amorphous InGaZnO4 of low density (4.75 g/cm³), Ga atom (bonded to 4 O; 2.64 Å from the defect) at interstitial H (charge +1; as a hydroxyl; nearest metals Zn at 2.4 Å, Ga at 2.5 Å, Ga at 2.6 Å, In at 2.8 Å and In at 3.0 Å) / r2SCAN meta-GGA (remark: such values missed their lab check; a learned potential made the glass; includes a lasting rearrangement of the glass) / ⁷¹Ga quadrupole coupling C_Q (eQV_zz/h): -16.7 MHz / ηQ: 0.77
amorphous gallium zinc oxide with an atomic Ga:Zn ratio of 2:1, Ga atom (bonded to 5 O; 3.55 Å from the defect) at interstitial H (charge -1; as a hydroxyl; nearest metals Zn at 2.4 Å, Zn at 2.5 Å, Zn at 2.6 Å, Zn at 2.8 Å and Ga at 2.8 Å) / HSE06 on r2SCAN geometries (remark: such values missed their lab check; a learned potential made the glass; metals trap two of the electrons, and in HSE06 such forms are almost never as stable as charge +1; includes a lasting rearrangement of the glass) / ⁷¹Ga quadrupole coupling C_Q (eQV_zz/h): -17.3 MHz
amorphous InGaZnO_x (In/Ga/Zn molar ratio 3/1/2), Ga atom (bonded to 4 O at 1.81 to 1.88 Å) (the higher in coupling of 2 such), melt-quench model no. 4, without defects / HSE06 on r2SCAN geometries (remark: such values missed their lab check; a learned potential made the glass) / ⁷¹Ga quadrupole coupling C_Q (eQV_zz/h): 19.3 MHz
amorphous InGaZnO_x (In/Ga/Zn molar ratio 4/1/1), Ga atom (bonded to 4 O; 3.82 Å from the defect) at an O vacancy (charge +2; the missing O was bonded to 3 In and 1 Ga; nearest metals In at 2.2 Å, In at 2.3 Å, In at 2.4 Å, Ga at 2.4 Å and In at 3.1 Å) / HSE06 on r2SCAN geometries (remark: such values missed their lab check; a learned potential made the glass; the sign means little, as η is near 1) / ⁷¹Ga quadrupole coupling C_Q (eQV_zz/h): -22.6 MHz
amorphous In-Ga-Zn oxide (In:Ga:Zn = 1:1:2), Ga atom (with a share of the trapped electrons; neighbours O at 1.85, 1.90 and 1.93 Å; nearest metal Ga at 2.47 Å; 1.4 Å from the defect) at an O vacancy (charge 0; the missing O was bonded to 2 Ga and 1 Zn; nearest metals Ga at 1.4 Å, Ga at 1.4 Å, Zn at 2.1 Å, In at 3.1 Å and Zn at 3.2 Å) / r2SCAN meta-GGA (remark: such values missed their lab check; a learned potential made the glass) / ⁷¹Ga quadrupole coupling C_Q (eQV_zz/h): -19.0 MHz / ηQ: 0.29
amorphous InGaZnO_x (In/Ga/Zn molar ratio 2/1/1), Ga atom (bonded to 5 O at 1.90 to 2.02 Å), melt-quench model no. 4, without defects / r2SCAN meta-GGA (remark: such values missed their lab check; a learned potential made the glass) / ⁷¹Ga quadrupole coupling C_Q (eQV_zz/h): 11.5 MHz / ηQ: 0.32
amorphous gallium zinc oxide with an atomic Ga:Zn ratio of 1:1, Ga atom (bonded to 4 O at 1.79 to 1.92 Å), melt-quench model no. 1, without defects / r2SCAN meta-GGA (remark: such values missed their lab check; a learned potential made the glass) / ⁷¹Ga quadrupole coupling C_Q (eQV_zz/h): 23.5 MHz / ηQ: 0.27
amorphous In-Ga oxide (In:Ga = 2:1), Ga atom (bonded to 5 O; 3.77 Å from the defect) at interstitial H (charge -1; as H on metal; nearest metals Ga at 1.8 Å, In at 1.8 Å, In at 2.9 Å, Ga at 3.0 Å and Ga at 3.3 Å) / r2SCAN meta-GGA (remark: such values missed their lab check; a learned potential made the glass; usually not the lowest form at this charge) / ⁷¹Ga quadrupole coupling C_Q (eQV_zz/h): -23.4 MHz / ηQ: 0.14
amorphous In-Ga-Zn oxide (In:Ga:Zn = 1:2:1), Ga atom (bonded to 4 O; 2.83 Å from the defect) at interstitial H (charge -1; as a hydroxyl; nearest metals Ga at 2.5 Å, Ga at 2.6 Å, Zn at 2.6 Å, In at 2.8 Å and Ga at 2.8 Å) / HSE06 on r2SCAN geometries (remark: such values missed their lab check; a learned potential made the glass; it may ionize in a larger cell; metals trap two of the electrons, and in HSE06 such forms are almost never as stable as charge +1) / ⁷¹Ga quadrupole coupling C_Q (eQV_zz/h): 23.3 MHz
Ga₂O₃ with an amorphous structure, Ga atom (bonded to 5 O; 3.30 Å from the defect) at interstitial H (charge -1; as a hydroxyl; nearest metals Ga at 2.5 Å, Ga at 2.5 Å, Ga at 2.8 Å, Ga at 3.0 Å and Ga at 3.0 Å) / LAK on r2SCAN geometries (remark: such values missed their lab check; a learned potential made the glass; metals trap two of the electrons, and in HSE06 such forms are almost never as stable as charge +1; includes a lasting rearrangement of the glass) / ⁷¹Ga quadrupole coupling C_Q (eQV_zz/h): -6.9 MHz
amorphous gallium zinc oxide with an atomic Ga:Zn ratio of 5:1, Ga atom (with a share of the trapped electrons; neighbours O at 1.90, 1.98 and 1.98 Å; nearest metal Ga at 2.58 Å; 1.62 Å from the defect) at an O vacancy (charge 0; the missing O was bonded to 2 Ga and 1 Zn; nearest metals Ga at 1.6 Å, Ga at 1.8 Å, Zn at 2.5 Å, Ga at 3.0 Å and Ga at 3.3 Å) / HSE06 on r2SCAN geometries (remark: such values missed their lab check; a learned potential made the glass) / ⁷¹Ga quadrupole coupling C_Q (eQV_zz/h): 32.8 MHz / ηQ: 0.41
amorphous In-Ga-Zn oxide (In:Ga:Zn = 4:2:3), Ga atom (bonded to 4 O at 1.82 to 1.88 Å), defect-free, quenched sample 3 / HSE06 on r2SCAN geometries (remark: such values missed their lab check; a learned potential made the glass) / ⁷¹Ga quadrupole coupling C_Q (eQV_zz/h): 15.0 MHz
amorphous In-Ga-Zn oxide (In:Ga:Zn = 2:1:2), Ga atom (bonded to 4 O; 2.49 Å from the defect) at interstitial H (charge -1; as H on metal; nearest metals Zn at 1.6 Å, In at 2.1 Å, Zn at 2.5 Å, Ga at 2.5 Å and Zn at 3.2 Å) / r2SCAN meta-GGA (remark: such values missed their lab check; a learned potential made the glass; usually not the lowest form at this charge; includes a lasting rearrangement of the glass) / ⁷¹Ga quadrupole coupling C_Q (eQV_zz/h): -22.7 MHz / ηQ: 0.74
amorphous In-Ga oxide (In:Ga = 1:1), Ga atom (bonded to 4 O at 1.82 to 1.90 Å) (the lower in coupling of 2 such), defect-free, quenched sample 4 / LAK on r2SCAN geometries (remark: such values missed their lab check; a learned potential made the glass) / ⁷¹Ga quadrupole coupling C_Q (eQV_zz/h): -17.6 MHz
amorphous In-Ga-Zn oxide (In:Ga:Zn = 1:3:2), Ga atom (bonded to 4 O; 3.52 Å from the defect) at an O vacancy (charge +2; the missing O was bonded to 2 In and 1 Zn; nearest metals In at 2.2 Å, In at 2.5 Å, Zn at 2.7 Å, Ga at 3.4 Å and Ga at 3.5 Å) / r2SCAN meta-GGA (remark: such values missed their lab check; a learned potential made the glass; includes a lasting rearrangement of the glass) / ⁷¹Ga quadrupole coupling C_Q (eQV_zz/h): 38.1 MHz / ηQ: 0.24
amorphous indium gallium oxide with an atomic In:Ga ratio of 3:1, Ga atom (bonded to 4 O at 1.83 to 1.88 Å) (the lower in coupling of 2 such), melt-quench model no. 2, without defects / r2SCAN with semicore states (remark: such values missed their lab check; a learned potential made the glass) / ⁷¹Ga quadrupole coupling C_Q (eQV_zz/h): 7.1 MHz